Calculated properties

At the RPBE level, the (001) face of tetragonal Ga2Pt5Sc (I4/mmm, #139) (remark: on (001), O next to Ga, H to Pt) shows an activation barrier Ea for dissociating gaseous H2O on the surface, calculated with the RPBE functional of 0.48 eV, a RPBE activation energy for H2O* dissociation of 0.70 eV, a RPBE energy of the H2O dissociation transition state relative to the gas-phase molecule and clean surface of 0.48 eV and a RPBE dissociative adsorption energy of H2O (adjacent fragments) of -0.14 eV. According to RPBE, the (201) face of monoclinic Ga6La (C2/m, #12) (remark: on (201), O next to La, H to Ga and La) has an activation barrier Ea for dissociating gaseous H2O on the surface, calculated with the RPBE functional of 0.28 eV, a RPBE activation energy for H2O* dissociation of 0.76 eV and a RPBE energy of the H2O dissociation transition state relative to the gas-phase molecule and clean surface of 0.28 eV. According to RPBE, the (001) face of tetragonal Au7Hf2Y (P4/nmm, #129) (remark: on (001), next to Au) has an activation barrier Ea for dissociating gaseous H2O on the surface, calculated with the RPBE functional of 1.80 eV, a RPBE activation energy for H2O* dissociation of 1.92 eV, a RPBE energy of the H2O dissociation transition state relative to the gas-phase molecule and clean surface of 1.80 eV and a RPBE dissociative adsorption energy of H2O (adjacent fragments) of 1.50 eV.